Computed values

GGA-PBEsol predicts that a (100) thin film of Ir2CoNi (~7 Å thick, outermost Co replaced by Fe) (remark: doubtful: the run may have ended in a false, metastable or unconverged electronic or spin state) has a total magnetic moment per atom of 0.55 μ_B/atom.